First-principles data

We ran r2SCAN on Ag<sub>2</sub>ZnSiTe<sub>4</sub> [No. 82] and found that its calculated band gap is 1.08 eV. When AlGeSe<sub>3</sub> [No. 162] is calculated with r2SCAN+rVV10, the energy of formation is -0.62 eV/atom.